First-principles data

defect chalcopyrite HgAl2S4(101) slab
functional: r2SCAN+rVV10
surface energy σ: 0.70 J m⁻²

half-Heusler ScPtBi(111) slab
functional: r2SCAN
surface energy σ: 1.32 J m⁻²

CaPb2RuO6(010) slab in P2_1/c, No. 14
functional: r2SCAN
surface energy σ: 0.71 J m⁻²

Sc8ZrN6(01-18) slab in R-3, No. 148
functional: r2SCAN
surface energy σ: 2.23 J m⁻²

ScTe5(010) slab in Cmcm, No. 63
functional: r2SCAN+D4
surface energy σ: 0.12 J m⁻²

Zr2Se(310) slab in Pnnm, No. 58
functional: r2SCAN
surface energy σ: 1.36 J m⁻²

NaMg(SO4)F·2H2O(101) slab in P2_1/m, No. 11
functional: r2SCAN
surface energy σ: 0.27 J m⁻²

InGa3Se4 in P63mc, (11-20) surface
functional: r2SCAN
surface energy σ: 0.63 J m⁻²

RuIr2(051) slab in Immm, No. 71
functional: r2SCAN
surface energy σ: 2.92 J m⁻²

Sm2MgPtO6(010) slab in P2_1/c, No. 14
functional: r2SCAN
surface energy σ: 1.81 J m⁻²

TaMo4(110) slab in I4/mmm, No. 139
functional: r2SCAN
surface energy σ: 3.05 J m⁻²

Mg3Ti2O7 in Cmc21, (110) surface
functional: r2SCAN
surface energy σ: 1.08 J m⁻²